- interstitial N near the interface of amorphous HfO2 on amorphous InGaZn4O7, 0.6 Å into the amorphous HfO2 from interface 2, bonded to 3 O at charge +5, bonded to 1 Hf + 1 In + 1 O + 1 Zn at charge -1: r²SCAN (remark: one site in one model; one charge is only metastable; includes a wider rearrangement of the stack; the same calculation in HSE06 missed its lab check) transition level above valence band of amorphous InGaZn4O7 (+1/0) 1.57 eV
- C on O's site with added H near the interface of amorphous Al2O3 on amorphous InGaZn4O7, 0.3 Å into the amorphous Al2O3 from interface 1: TASK (remark: one site in one model; a metastable level in HSE06; the passivant doesn't stay bonded at the defect; a nearby site is lower; a lower state of another sort isn't counted; includes a wider rearrangement of the stack; an unsure charge correction; the same calculation in HSE06 missed its lab check) transition level above valence band of amorphous InGaZn4O7 (+7/+6) 1.80 eV